Computed values

According to derived from perturbation theory for the dielectric response (r2SCAN), monoclinic As2OsPdSe2 in P21 has a mean Born dynamical charge on Pd of -1.71 e and a maximum principal refractive index n_max of 5.45.

According to DFT-r2SCAN, tetragonal ordered K0.5Na0.5TmPb2 in P4/mmm has a heat of formation of -0.4 eV per atom.

According to DFT-PBE, orthorhombic As2Mn in Pnnm has a maximum atomic magnetic moment μ_max of 1.05 Bohr magnetons, a net magnetization of 0.24 T, an absolute value of the spin polarization at E_F of 100 % and an energy of the lowest non-ferromagnetic order relative to the ferromagnetic state of 12 meV per magnetic atom.

According to DFT-HSE06, rhombohedral tin(II) monofluorophosphate in R3 has a calculated direct band gap of 5.48 eV.

According to r2SCAN+rVV10, Sc2CBr2 in P-3m1 has a density ρ of 4.37 g cm⁻³, a decomposition energy (negative if stable) of -56 meV/atom and an E_coh of 5.35 eV per atom.

At the DFT-HSE06 level, tetragonal GeHgS4Zn in I-4 shows a calculated band gap of 2.8 eV.

At the PBEsol with the coupling to phonons level, tetragonal AgHf4Pt in P4/mmm shows an electronic specific heat coefficient γ of 10.72 mJ/(mol K²).

According to DFT-r2SCAN, Li9Zn2P2F7 in Imm2 has a volume of 11 Å3/atom.

At the DFT-HSE06 level, orthorhombic BaHgO2 in Pnnm shows a calculated band gap of 4.0 eV.

According to r2SCAN+rVV10, tetragonal AlAs2K in P42/ncm has a heat of formation of -0.6 eV per atom.

At the DFT-r2SCAN level, rhombohedral Br6Cs4Mg in R-3c shows an ε_elec from r2SCAN of 2.66.

At the r2SCAN+rVV10 level, rosiaite (lead metaantimonate) shows a dn_avg/dP of 3.34 10⁻³ per GPa, a largest stress-optical coefficient of 10.53 per TPa, a maximum M_2 (longitudinal acoustic mode) of 4.63 10⁻¹⁵ s³/kg and a Brillouin figure (n⁷p²/ρv)_max of 149 10⁻⁹ m² s/kg.

At the r2SCAN+rVV10 level, NaNbN2 in Pnma shows a volume of 13 Å3/atom.

At the DFT-HSE06 level, rhombohedral Cd2O6TeZn in R3 shows a volume of 12 Å3/atom.

According to an independent-particle absorption spectrum (r2SCAN+rVV10, shifted to HSE06's gap), hexagonal As2CuK5 in P63/mmc has a birefringence (λ = 589 nm) of 1.160, a refractive index at 589 nm of 3.13 and a calculated absorption onset relative to the band gap of 0.65 eV.

At the DFT-r2SCAN level, TiS in P63/mmc shows a density ρ of 4.35 g cm⁻³, a decomposition energy (negative if stable) of 281 meV/atom, an E_coh of 5.19 eV per atom and a D(E_F) of 0.68 per eV per atom. Experimentally, it has a density of 4.46 g/cm³ (hexagonal, theoretical density).

At the DFT-r2SCAN level, RbBiO2 in C2/c shows a calculated band gap of 2.4 eV.

At the r2SCAN+rVV10 level, rhombohedral magnesium indium selenide in R-3m shows a calculated Kane energy at the minimum direct band gap of 1.23 eV.

According to DFT-r2SCAN, monoclinic F4O12Te7 in C2/c has a clamped-ion dielectric permittivity ε(∞) of 4.23.

According to DFT-r2SCAN, UMoCo2 in P2221 has a density ρ of 13.37 g cm⁻³, a decomposition energy (negative if stable) of 243 meV/atom, an E_coh of 4.96 eV per atom and a D(E_F) of 1.00 per eV per atom.

At the linear response in r2SCAN level, rhombohedral HSiSr in R-3m shows a λ_ep of 0.38.

At the DFT-r2SCAN level, K7Na3Cl10 in Cmmm shows a volume of 29 Å3/atom.

According to r2SCAN with the coupling to phonons, hexagonal AlB4Li in P6/mmm has an electronic heat capacity coefficient γ_el (r2SCAN functional) of 4.67 mJ/(mol K²).

At the optB86b-vdW level, trigonal PSiSn in P-3m1 shows a heat of formation of 0.0 eV per atom.

According to DFT-r2SCAN, CuGa2O4 in Cmmm has a density ρ of 6.46 g cm⁻³, a decomposition energy (negative if stable) of 371 meV/atom, an E_coh of 4.29 eV per atom and a D(E_F) of 0.09 per eV per atom. Experiment gives CuGa2O4 (spinel, Fd-3m) a density of 6.17 g/cm³ (X-ray density).

At the r2SCAN+rVV10 level, tetragonal AuCsS2 in P4/mbm shows a heat of formation of -0.7 eV per atom.

At the r2SCAN, of the electrons alone, at long wavelengths level, LaAgZnAsP in P3m1 shows a RI of 3.890 and a double refraction of 0.052.

According to PBEsol, at 300 K with vibrations, tetragonal B4GdIr4 in P42/n has a mean atomic volume at T = 300 K from the PBEsol functional with lattice vibrations of 12.70 Å3/atom.

According to DFT-r2SCAN, molybdenite (molybdenum disulfide) in P63/mmc has a lowest direct bandgap of the r²SCAN bands used as model input of 1.77 eV.

At the DFT-r2SCAN level, half-Heusler CoNbSb shows a width of the hyperbolic energy window of 0.00 eV, a chroma of 7, a L* value of 80, an a* (CIE 1976 L*a*b*) of -7, a CIE 1976 colour parameter b* of 1 and a smallest principal plasma frequency ħω_p of 3.02 eV.

According to DFT-PBEsol, corundum-type titanium(III) oxide has a heat of formation of -3.0 eV per atom. Experiment gives Ti2O3 (R-3c) a formation enthalpy of -1520 kJ/mol (α, 298 K).

According to DFT-r2SCAN, monoclinic F4Li2Zn in C2/m (remark: without LO-TO splitting) has a highest Γ-point phonon frequency of 578 cm⁻¹.